DFT results

compound; symmetry; system; theory; result
rock-salt YSb; #225; (110) facet, 10.8 Å thick film; rev-vdW-DF2; work function 4.23 eV
WMo3N4; #187; neutral molybdenum vacancy (site 1 of 2), supercell of 32 atoms; PBE; "mean outward shift of the defect site's first shell of neighbours 0.028 Å; largest shift of a host atom 0.182 Å"